Crystal & Symmetry & Case & Functional & Calculated mismatch between the G0W0 gap and 0.8 eV [eV] \\
\hline
Cd3Li2SiSb4 & I-42m & start: r²SCAN & derived from G₀W₀@r²SCAN & 0.02 \\
Zn3K2SiAs4 & C222 & - & derived from G₀W₀@r²SCAN & 0.42 \\